Computed values

VRh4 in I4/m, No. 87 by PET-OMat-S (machine-learned potential) => lowest zone-center optical phonon frequency (negative if imaginary) 129.4 cm⁻¹
VRuGe in P-6m2 by DFT (LDA) => density of electronic states g(E) within roughly 0.2 eV on either side of the Fermi level 0.727 states/eV per atom, mean magnitude of the group velocity on the Fermi surface 4.061 10⁵ m/s
Ca3NAs in P63/mmc by DFT-r2SCAN => computed VBM–CBM gap 0.99 eV
MgHg3Te4 in P-4m2 by PET-OMAD-S+D3(BJ) (machine-learned potential) (remark: without LO-TO splitting) => highest optical phonon frequency at Γ 263 cm⁻¹
CsAgOsO4 in I-4 by DFT-PBEsol (remark: doubtful) => one-third of the trace of the high-frequency dielectric tensor 4.202, direction-averaged n(0) 2.050
PbGe2Te3 in Cm, No. 8, +2% biaxial strain in the (001) plane by vdW-DF3-opt1 => computed VBM–CBM gap 0.46 eV
MgLuCu3Ag in R3m, No. 160 by DFT-r2SCAN => formation enthalpy -0.19 eV atom⁻¹
CoAuIn3 in P3m1, No. 156, at 3 GPa by DFT-r2SCAN => cell parameter a 4.471 Å, cell length c 5.492 Å, density ρ 10.49 g/cm3, mean nearest-neighbour distance 2.677 Å, shortest bond length from In to its first coordination sphere 2.623 Å, maximum distance from In to its first-shell neighbors 3.027 Å
La2CuSiAl6 in P4mm by DFT-r2SCAN (remark: doubtful) => density of electronic states g(E) within roughly 0.2 eV on either side of the Fermi level 0.483 states/eV per atom
GaAl3P3Sb in P3m1, No. 156 by DFT (LDA) => formation enthalpy -0.38 eV atom⁻¹
CdAl4Sb4S in R3m by DFT-r2SCAN => formation enthalpy -0.40 eV atom⁻¹
zirconium germanate in Cmmm, No. 65, -0.75% biaxial strain in the (010) plane by DFT-HSE06 => computed minimum direct band gap 3.172 eV
Y2TeS in R3m, No. 160 by DFT-HSE06 => computed VBM–CBM gap 0.00 eV
GaSc3InN5 in Imm2 by DFT-PBEsol (remark: without LO-TO splitting) => highest optical phonon frequency at Γ 642 cm⁻¹
Ta2FeCoNi4 in Cmmm, No. 65 by DFT-HSE06 (remark: doubtful: the cell isn't fully relaxed) => volume per atom 12.8 A^3/atom
V3Ag2 in I4/mmm, No. 139 by DFT-HSE06 => formation enthalpy 0.17 eV atom⁻¹
BaZnBO3F in P-6, No. 174, +3% biaxial strain in the (11-20) plane, other dimensions held by DFT-r2SCAN => lowest zone-center optical phonon frequency (negative if imaginary) 94.17 cm⁻¹, one-third of the trace of the high-frequency dielectric tensor 2.845, direction-averaged n(0) 1.687
In6PSb2As3 in C2, No. 5 by PET-MAD-S 1.6 (machine-learned potential) => Voigt–Reuss–Hill shear modulus 23.61 GPa, Hill Young's modulus E_H 61.58 GPa, maximum zone-centre phonon frequency ω_max of the modelled cell 286.8 cm⁻¹, ΔH_mix relative to In6PAs5 (C222) and In6PSb5 (C222) 14.47 meV per atom, Voigt-Reuss-Hill Poisson ratio ν_VRH 0.304, Vickers hardness (empirical model) 3.566 GPa
Rb2NaZnF6 in Fm-3m, No. 225, on the lattice of K2NaZnF6 by DFT-HSE06 (remark: without LO-TO splitting) => highest optical phonon frequency at Γ 462 cm⁻¹
TaNbAsP in Pc, No. 7, +1.5% biaxial strain in the (010) plane by BLYP => ΔE vs. the undeformed cell 8.059 meV per atom, average of the two in-plane principal stresses (tension taken as positive) 4.813 GPa
fluorite-type CoSi2 in Fm-3m, +4.5% shear strain between [110] and [001] by DFT-HSE06 => density of electronic states g(E) within roughly 0.2 eV on either side of the Fermi level 0.265 states/eV per atom, mean magnitude of the group velocity on the Fermi surface 9.453 10⁵ m/s, ΔE vs. the undeformed cell 8.039 meV per atom, shear stress 4.359 GPa
In3GaS4Te2 in P1, No. 1 by PET-OMat-S (machine-learned potential) => Voigt–Reuss–Hill shear modulus 11.44 GPa, Hill Young's modulus E_H 28.18 GPa, maximum zone-centre phonon frequency ω_max of the modelled cell 355.6 cm⁻¹, ΔH_mix relative to Ga2S2Te (Cc) and In2S2Te (Cc) 3.284 meV per atom, Voigt-Reuss-Hill Poisson ratio ν_VRH 0.232, polycrystalline longitudinal elastic wave velocity v_l 2.775 km s⁻¹
In6AlAs6Sb in R3m, No. 160 by MACE-MPA-0 (machine-learned potential) => lowest zone-center optical phonon frequency (negative if imaginary) 22.45 cm⁻¹
In3Al2As2Sb3 in R3m, No. 160 by optB86b-vdW (remark: doubtful: it includes the strain energy of another functional's geometry) => formation enthalpy -0.12 eV atom⁻¹
Ti4SiC2As in P-6m2 by DFT-PBEsol => electrical resistivity at 300 K 33.1 uOhm cm
Ba2CuO2F in R-3m, No. 166 by vdW-DF-cx => computed minimum direct band gap 2.389 eV
Pd5Zn in Cmmm, No. 65 by SevenNet-l3i5 (machine-learned potential) => lowest zone-center optical phonon frequency (negative if imaginary) 100.9 cm⁻¹
LiNbCu4 in F-43m, No. 216 by DFT-HSE06 => formation enthalpy 0.22 eV atom⁻¹
SrPbSe2 in P4/mmm, No. 123 by DFT (LDA) => formation enthalpy -1.33 eV atom⁻¹
La4Pd2Zn2BC in I4/mmm, No. 139 by DFT-r2SCAN (remark: without LO-TO splitting) => highest optical phonon frequency at Γ 799 cm⁻¹
Cu2ZnSnS2Te2 in Fmm2, No. 42, at 4 GPa by PET-OMat-S (machine-learned potential) => volume per atom 23.1 A^3/atom
CaMgS2 in P4/mmm, +1.2% biaxial strain in the (001) plane by r²SCAN+D4 => computed minimum direct band gap 2.937 eV